DFT results

tetragonal ordered Hf₀.₈Zr₀.₂Co in P4/mmm / r2SCAN+rVV10 / calculated bandgap: 0.0 eV
tetragonal Ca₃OSn in P4/mmm / r²SCAN / crystal density: 3.763 g/cm³ / average distance from each atom to its closest neighbor: 2.613 Å / a-axis length: 4.826 Å / length of lattice vector c: 4.831 Å / avg. distance from Sn to its 12 NNs: 3.414 Å
MgPd2As in Pnma / PET-MAD-S 1.6 (machine-learned potential) / GH: 33.03 GPa / polycrystalline Young's modulus (Hill): 90.53 GPa / Poisson's ratio from the Hill-averaged bulk and shear moduli: 0.370 / speed of sound (longitudinal, polycrystalline): 4.550 km/s / S-wave velocity of the polycrystalline material: 2.065 km/s / Debye temperature from elastic wave velocities: 271.0 K
triclinic Ge₂SbTe₄ in P1̄, point defect Cl_Te (5-fold site), site fraction 1/20 / GGA-PBEsol / DOS within ~0.4 eV of EF: 0.342 states/eV per atom
trigonal Ca₂Cu₃ in P3̄m1 / GGA-PBEsol / calculated bandgap: 0.0 eV
monoclinic AlPt₂Sc₃ in C2/m, point defect Ga_Al, site fraction 1/6 / r2SCAN+SOC (remark: doubtful: it includes the strain energy of another functional's geometry) / substitutional energy: -0.2 eV
rhombohedral In₂NbSe₆Ta₂(101̄1) in R32, slab thickness = 5.1 Å / GGA-PBEsol (remark: doubtful) / workfunction: 4.4 eV
gamma-Nb₅Si₃, point defect As_Nb (8-fold site), site fraction 1/20 / GAM / substitutional energy: 2.5 eV
cubic IrPdTi₆ in Pm3̄, neutral point defect V_Pd, 32-atom simulation cell, with respect to the elemental phases / rev-vdW-DF2 (remark: doubtful: it includes the strain energy of another functional's geometry) / E_form: 4.3 eV
Sc6InGa in P4/mmm, Si substituting for Ga, 1 in 4 / HSE / DOS within ~0.4 eV of EF: 1.063 states/eV per atom
monoclinic CaGaInMg₅ in C2/c / r²SCAN / heat of formation: -0.2 eV per atom
orthorhombic MoNbSi in Pnma / r2SCAN+SOC / DOS within ~0.4 eV of EF: 0.644 states/eV per atom
hexagonal NbSe₂ in P6₃/mmc, point defect Pd_Nb (site 2 of 2), site fraction 1/16 / r2SCAN+SOC (remark: doubtful: it includes the strain energy of another functional's geometry) / substitutional energy: 2.2 eV
Au3O4 in P21/c, (010) surface, 13.6 Å film / r2SCAN-L / workfunction: 6.5 eV
Pt₃S₄SeTe, isolated sheet / HISS (remark: doubtful) / electron affinity (EA): 3.7 eV
Cd4HgTe5 in Cm, (010) surface, 9.2 Å film / HSE / electron affinity (EA): 3.7 eV
La4Ge2As in I-42d, Bi substituting for As, 1 in 4 / r²SCAN / a-axis length: 9.408 Å / length of lattice vector c: 9.368 Å / ⟨dNN⟩ (dopant site, 8-fold coordination): 3.360 Å / relative change in mean atomic volume: 1.855 %
CuTa2O6 in P-1, Hf substituting for Ta, 1 in 8 / HSE (remark: not the ground state) / calculated HOMO-LUMO energy gap ΔEHL: 2.082 eV / net spin magnetisation per cell: 3 Bohr magnetons / largest atomic spin magnetic moment: 0.776 Bohr magnetons
tetragonal AlGeSc in I4/mmm / r²SCAN / cell volume per atom: 18 A^3/atom
SrAsH in P21/m, (110) surface, 6.3 Å film / HSE / calculated bandgap: 2.0 eV
rhombohedral AlCo₂Cu₂ in R3̄m, point defect Pb_Al, site fraction 1/7 / vdW-DF2 / spin polarisation in the vicinity of the Fermi level: -35.91 % / largest atomic spin magnetic moment: 1.104 Bohr magnetons
monoclinic As₂BiP₃Y₆ in C2 / PET-OMAD-S (machine-learned potential) / K0: 80 GPa
A15 Nb₃Rh, point defect Co_Nb, site fraction 1/24 / r2SCAN+rVV10 / substitutional energy: 1.1 eV
monoclinic InNSc₂Y in P2/m / r²SCAN / DOS within ~0.4 eV of EF: 0.472 states/eV per atom